Simulation summary

intermetallic CoBi$_{3}$ [P2$_{1}$/c, no. 14] | r²SCAN+rVV10 | V/N 26.3 Å³/atom
titanium cobalt germanide (TiCoGe) [P-62m, no. 189] | r²SCAN | V/N 13.5 Å³/atom